Hg3Zn2CdS3Se3 (10-10) surface [No. 157], 6.2 Å thick film / r²SCAN / ionisation energy 6.19 eV
BiSbTe3 [No. 160], sheet, 2-layer stack / HSE06@PBE (remark: doubtful) / ionisation energy 4.83 eV
Cd2HgS2Se (11-20) surface [No. 156], 8.6 Å thick film / MS2 / ionisation energy 5.94 eV
Ga3PAs2 [P3m1], (11-20) surface, 3.9 Å film / LDA / ionisation energy 5.39 eV
BSbO4 [I-4], (100) surface, 4.8 Å film / r²SCAN / ionisation energy 6.57 eV
CdS (11-20) surface [No. 194], 11.5 Å thick film / PBE / ionisation energy 6.19 eV; vs experiment: CdS (P63mc): ionisation energy 7.21 eV
Li2NbBiO6 [R-3], (11-20) surface, 7.9 Å film / PBE / ionisation energy 7.03 eV
1T-HfS2, sheet, number of layers: 1 / optB86b-vdW / ionisation energy 6.47 eV
Ca4ZnO5 (110) surface [No. 87], 5.3 Å thick film / RPBE / ionisation energy 2.59 eV
ordered Sb2S2.5Se0.5 [No. 8], sheet, 2-layer stack / revPBE+D3(BJ) (remark: doubtful) / ionisation energy 4.98 eV
BaTeO3 (001) surface [No. 11], 20.3 Å thick film / LDA / ionisation energy 5.36 eV
SnS2, sheet / PBEsol / ionisation energy 6.73 eV
ZrMo2O8 [No. 164], sheet, 2-layer stack / HSE06@PBE / ionisation energy 10.00 eV
monoclinic Ga2O3 (100) surface, 17.7 Å thick film / LDA / ionisation energy 7.30 eV
GaAlO3 [R-3], (0001) surface, 4.5 Å film / WC / ionisation energy 6.01 eV
PbI2 [No. 186], sheet, 4-layer stack / PBE+D3(BJ) / ionisation energy 6.13 eV
Sc2InGaO6 (10-10) surface [No. 164], 5.8 Å thick film / PBEsol / ionisation energy 5.93 eV
zircon-type ZrSiO4 (110) surface, 7.0 Å thick film / PBEsol / ionisation energy 7.66 eV
Sc2InAlN4 [P3m1], (11-20) surface, 8.7 Å film / HSEsol / ionisation energy 5.11 eV
NaBiO2 (001) surface [No. 15], 7.2 Å thick film / PBE / ionisation energy 4.37 eV
WSeS [No. 12], sheet, 2-layer stack / optB86b-vdW / ionisation energy 5.21 eV
Ge5SSe2Te2 (11-20) surface [No. 160], 8.0 Å thick film / PBEsol / ionisation energy 4.70 eV
Si2CGe (010) surface [No. 8], 8.5 Å thick film / PBEsol / ionisation energy 4.94 eV
NaBaBi [P-62m], (10-10) surface, 22.3 Å film / RPBE / ionisation energy 2.57 eV
RbLiO (11-20) surface [No. 194], 6.8 Å thick film / PBE+D3(BJ) / ionisation energy 1.95 eV
Ga2AlAs3 (100) surface [No. 44], 10.0 Å thick film / LDA / ionisation energy 5.27 eV
Mo3WS4Te4, sheet / PBE0@PBE (remark: doubtful) / ionisation energy 6.38 eV
ordered AlP0.4As0.6 (11-20) surface [No. 160], 8.0 Å thick film / HSE03 / ionisation energy 5.86 eV
CdBe4S3Se2 [R3m], (11-20) surface, 7.2 Å film / LAK / ionisation energy 6.37 eV
In3P2Sb (100) surface [No. 119], 6.5 Å thick film / HSE06 / ionisation energy 5.04 eV
WMoO4 [Cm], sheet, 1 layer / PBEsol+U / ionisation energy 6.69 eV
Sb2Te3, sheet, under -0.5% of biaxial strain in its plane / LDA / ionisation energy 5.05 eV